DFT results

DFT (PBE) run on Al₂InN₃ [Cmc2₁], -1.5% (001) biaxial strain finished: unit cell dimension a = 9.686 Å, unit-cell parameter b = 5.571 Å, c-axis lattice parameter = 5.295 Å, volumetric mass density = 4.901 g/cm³, mean NN distance = 1.933 Å, smallest first-neighbour distance of nitrogen = 1.886 Å